Simulation summary

Formula; Symmetry; Theory; Result
C₄H₃BrN₂O; P2₁/c; r2SCAN+rVV10; computed VBM–CBM gap 2.56 eV
PuNi₂Cs₂S₄; C2/m; r2SCAN; net spin moment 0.22 Bohr magnetons per atom
C₁₄H₁₀N₂O₅Zn; P2/c; r2SCAN+rVV10; "shortest H–O bond length 0.99 Å; shortest H–C bond length 1.08 Å; NN N–N separation 1.26 Å; shortest C–O bond length 1.27 Å; NN C–C separation 1.39 Å; shortest Zn–O bond length 1.95 Å"
AuPd₂Mg₃YGd₂; Amm2; r2SCAN; "average net Bader charge per Gd atom 1.38 e; average net Bader charge per Y atom 1.59 e; average net Bader charge per Mg atom 1.35 e; average net Bader charge per Pd atom -2.59 e; average net Bader charge per Au atom -3.22 e"